Computed values

1. ZrO2(-111) (monoclinic, hydroxylated, 4.5 bridging OH/nm²), band of the bend of OH bonded to two Zr (the lower in wavenumber of 2 such; one mode per cell) at the reacting site before the step O-HfCl3* + H2O → O-HfCl2(OH)* + HCl (earlier: HfCl4 binds at O-H and loses Cl as HCl), lateral cell size 1.3 nm²: r2SCAN+rVV10 (remark: not checked against measurements) IR band intensity per simulation cell (electric field along the surface normal) 15 km/mol
2. InP (indium phosphide), defect pair of magnesium incorporated on the indium sublattice and antisite phosphorus on the indium sublattice, charge +1, atom: P with 4 P at 2.21 to 2.25 Å, part of the defect: HSE06 ΔSCF on r2SCAN geometries (remark: such values missed their lab check, which had only other elements; one k-point can split like atoms by about 0.3 eV) P 2p BE shift vs. pristine crystal 3.58 eV
3. Be substituting for Pd in amorphous Pd80Si20, average over sites: RPBE on r2SCAN geometries (remark: not checked against measurements; a learned potential made the glass) E_sub (vs. bulk Be and bulk Pd) 0.01 eV
4. the reaction Si2H6* → 2 SiH3* on Si-terminated NiSi2(111) precovered with 5.2 CH2CHCH2 per nm², 1.15 nm² cell: r2SCAN+rVV10//rev-vdW-DF2 (remark: not checked against measurements; the surface itself rearranges; the layer rearranges into a lower form than its reference; the layer has a lower arrangement that the search missed; the search may have missed a lower arrangement of the layer) reaction energy with each species adsorbed separately -0.42 eV
5. bare θ-TaN(0001), ending in Ta, C atom (in CH2; bonded to 2 H, and to 3 Ta of the surface) of reacted SiMe3(NMe2) (split into C4H12NSi (on Ta), CH2 (on Ta) and H (on Ta)), coverage 1.12 per nm²: r2SCAN ΔSCF on r2SCAN+rVV10 geometries (remark: its lab check passed, but had no case like this; the surface is metastable, as it has a lower form; other products may be lower) BE(C 1s) relative to the Fermi edge with single-line experimental calibration 283.25 eV
6. gas-phase protolysis MoHCp(CO)3 + CH3OH → MoH(CH3O)(CO)3 + CpH: transition-state theory with Eckart tunneling on PW6B95-D3(BJ)//ωB97X-D3(BJ) (ωB97X-V for some structures) (remark: the same calculation in ωB97M-V missed its lab check on rates) log10 k at 100 °C (high-pressure limit, k in cm³ molecule⁻¹ s⁻¹) -35.9, log10 k at 200 °C (high-pressure limit, k in cm³ molecule⁻¹ s⁻¹) -31.3, log10 k at 300 °C (high-pressure limit, k in cm³ molecule⁻¹ s⁻¹) -28.3, log10 k at 400 °C (high-pressure limit, k in cm³ molecule⁻¹ s⁻¹) -26.1
7. beta-Ga2O3 (space group C2/m), Pd on Ga's site, on the Ga site with 6 O neighbours at a mean 2.00 Å, net spin 0 μB at charge +1 and 1 μB at charge 0: HSE06 + one-dimensional multiphonon theory (remark: the host also self-traps holes; such values missed their lab check badly, and real capture can be far faster) direct multiphonon-emission cross section for valence-band hole capture at 300 K, q = 0 7.2e-19 cm², direct multiphonon-emission cross section for valence-band hole capture at 150 K, q = 0 2.8e-19 cm², direct multiphonon-emission cross section for valence-band hole capture at 450 K, q = 0 2.3e-18 cm², direct multiphonon hole capture coefficient at 300 K for the defect in charge state 0 4.3e-12 cm³/s, Ea(σp) near 300 K, q = 0 before capture 0.06 eV
8. gaseous TeI3, name: tellurium triiodide: binary-encounter-Bethe (BEB) theory on G0W0 levels//ωB97X-D3(BJ) (remark: not checked against measurements) electron-impact ionization rate constant (Maxwellian EEDF, Te = 2 eV) 1.6e-15 m³/s, electron-impact ionization rate constant (Maxwellian EEDF, Te = 3 eV) 1e-14 m³/s, electron-impact ionization rate constant (Maxwellian EEDF, Te = 5 eV) 5.4e-14 m³/s, electron-impact ionization rate constant (Maxwellian EEDF, Te = 10 eV) 2.2e-13 m³/s
9. Si(100)-(2×1):H with H–Si–Si–H dimers, C atom (in C5H12CuNO; bonded to 3 H and N; one of 2 alike) of the adsorbed product of the step Si-H* + Cu(dmap)2 → Si-Cu(dmap)* + Hdmap (dmap = 1-dimethylamino-2-propoxo), θ = 0.85 nm⁻²: HSE06 ΔSCF on r2SCAN+rVV10 geometries (remark: not checked against measurements; the product may have lower forms) C 1s BE shift from C with 4 bonded H neighbors in CH4 vapor -0.22 eV
10. diamond(001)-2×1 with the rest of the surface covered by H, reaction SiH3* → SiH2* + H* (decomposition of an adsorbed fragment; the group's H moves to a surface C atom that is bonded to its site) at the two atoms of one dimer (C-SiH3 and bare C), 1.01 nm² slab cell: HSE06-D3(BJ)//r2SCAN+rVV10 (remark: r2SCAN+rVV10 missed its lab check on barriers) forward activation energy 0.97 eV, reverse barrier 1.63 eV
11. the second intermediate in the aqueous cleavage of the Ge-O bond of Ge(OH)3-OGe(OH)3 (a cluster model of GeO2) by oxalic acid, 3 further explicit waters, etchant at 1 mol/L, associative path; at this point: adduct: B3LYP-D4/C-PCM Ge–O distance to the leaving group 1.779 Å
12. gas-phase ion-pair formation e⁻ + Si(NMe2) → Si⁻ + NMe2⁺ (rearranged) + e⁻: CCSD(T)//ωB97X-D3(BJ) (remark: not checked against measurements) thermochemical reaction threshold ΔE(0 K) 8.27 eV